Simulation summary

DFT-PBE gives PbSn$_5$S$_4$Se$_2$ (Amm2, #38) (remark: doubtful: the cell and its end members may not have kept one structure) a mixing enthalpy with respect to I4/mmm Pb$_3$S$_2$Se and I4/mmm Sn$_3$S$_2$Se of -0.125 meV atom⁻¹.

DFT-HSE06 gives SnPb5S4Se2 (Cmmm) (remark: doubtful: it includes the strain energy of another functional's geometry) a mixing enthalpy with respect to I4/mmm Pb$_3$S$_2$Se and I4/mmm Sn$_3$S$_2$Se of -0.721 meV atom⁻¹.